Compound & System & Functional & Remark & Result \\
\hline
Ti3AlC(001)/amorphous HfO2/Ti3AlC(001) & Al atom (bonded to 12 Ti at 2.84 to 3.14 Å; 4.1 Å into the electrode from the electrode's outer plane) in a stack & PBEsol ΔSCF on r²SCAN geometries & atoms' shifts narrowly missed their lab check; one small model of the interface; the stack's own moments are left out & XPS binding energy of Al 2p with respect to the Fermi level, calibrated to a single experimental line 72.45 eV \\
gaseous Mn(O2CH)2⁻ & septet, anion of: bis(formato)manganese & PBE0-D3(BJ)//ωB97X-D3(BJ) & a ground state's spin is unsure & electronic energy of the quintet state with respect to the septet state 0.13 eV \\
OH-terminated SiO2(101) (α-cristobalite, single silanols, 4.9 OH nm⁻²) & etch step (*O)3GeF + HF(g) + H2O(g) → (*O)2GeF2 + *OH + H2O(g) (HF breaking the Ge-O back bond, with H2O as the proton's relay; Ge in place of the reacting Si atom), periodic slab with a lateral area of 1.63 nm² & HSE06-D3(BJ)//r²SCAN+rVV10 & not checked against measurements & E_coads (both molecules before reaction, negative when bound) -1.32 eV; ΔEr for the most favorable site identified (isolated reactants → isolated products) -0.19 eV; adsorbed product complex energy with respect to the isolated reactants -0.40 eV \\
CsCl-type AlOs & - & HSE06 & not checked against measurements & Sharvin conductance per unit area through the (001) plane 1.25 ×10¹⁵ S/m²; Sharvin conductance per unit area through the (110) plane 1.35 ×10¹⁵ S/m²; Sharvin conductance per unit area through the (111) plane 1.37 ×10¹⁵ S/m²; ⟨G/A⟩ in the ballistic limit, averaged over all plane normals 1.33 ×10¹⁵ S/m² \\